Calculated properties

r2SCAN+rVV10 predicts that FrAs4O6Br (space group P6/mmm, #191) has a mean Bader charge (Fr) of 0.93 e, a mean Bader charge (As) of 1.76 e, a mean Bader charge (O) of -1.21 e and a mean Bader charge (Br) of -0.70 e.